Calculated properties

- HT-copper(I) cyanide [R3m, rhombohedral], at the lattice parameters of AgCN: TASK electron effective mass m* 0.75 mₑ
- CsCl-type tin telluride: MS2 electronic DOS in a window of about ±0.2 eV centered on the Fermi energy 0.661 states/eV per atom, mean magnitude of the group velocity on the Fermi surface 8.869 10⁵ m/s